First-principles data

| Compound | Space group | System | Theory | Remark | Nominal tensile strain at the stress maximum [%] |
|---|---|---|---|---|---|
| aluminium antimonide (AlSb) | F-43m, No. 216 | tensile axis ∥ [100], all other σ_ij = 0 | DFT-PBEsol | not checked against measurements | 27.5 |
| Mo2C | Pbcn | ζ-Fe2N-type structure, axes a < c < b, in tension along [100], other stresses relaxed | RPBE | not checked against measurements | 14 |
| NiGe | Pnma | MnP-type structure, axes b < a < c, in tension along [001], other stresses relaxed | DFT-PBEsol | not checked against measurements | 10 |
| vanadium aluminium carbide (V2AlC) | P6_3/mmc, No. 194 | MAX phase, uniaxial tension along [0001], all other stress components relaxed | DFT-PBEsol | not checked against measurements | 20 |
| cadmium(II) selenide (CdSe) | F-43m, No. 216 | tensile axis ∥ [100], all other σ_ij = 0 | RPBE | not checked against measurements; in r2SCAN an instability sets in before the peak | 47.5 |
| carborundum (SiC) | F-43m, No. 216 | tensile axis ∥ [210], all other σ_ij = 0 | DFT-PBEsol | not checked against measurements | 30 |
| Cu3Sn | Pmmn | D0a structure, axes b < c < a, in tension along [100], other stresses relaxed | RPBE | not checked against measurements | 10 |
| diplatinum silicide (Pt2Si) | I4/mmm, No. 139 | tensile axis ∥ [001], all other σ_ij = 0 | DFT-PBEsol | not checked against measurements; in r2SCAN an instability sets in before the peak | 42.5 |
| tantalum(III) nitride (TaN) | P-62m, No. 189 | ε-phase, tensile loading axis [10-10], lateral and shear stresses relaxed | DFT-PBEsol | not checked against measurements | 18.6 |
| vanadium(III) nitride (VN) | Fm-3m, No. 225 | tensile axis ∥ [110], all other σ_ij = 0 | DFT-PBEsol | not checked against measurements; in r2SCAN the structure is unstable, or nearly so, even before it's strained; earlier instabilities weren't tested | 37.5 |
| titanium(IV) oxide (TiO2) | P4_2/mnm, No. 136 | rutile-type, pulled along [100] with all other stress components at zero | DFT (r2SCAN) | not checked against measurements; in r2SCAN an instability sets in before the peak | 27.5 |
| yttrium(III) oxide (Y2O3) | Ia-3, No. 206 | bixbyite structure, uniaxial tension along [110], other stresses relaxed | RPBE | not checked against measurements | 15 |
| trinickel silicide (Ni3Si) | Pm-3m, No. 221 | L1_2 structure, uniaxial tension along [100], all other stress components relaxed | DFT-PBEsol | not checked against measurements; in r2SCAN an instability sets in before the peak | 30 |
| nickel disilicide (NiSi2) | Fm-3m, No. 225 | cubic fluorite phase, [100] tensile loading, zero lateral and shear stresses | RPBE | not checked against measurements; in r2SCAN an instability sets in before the peak | 62.5 |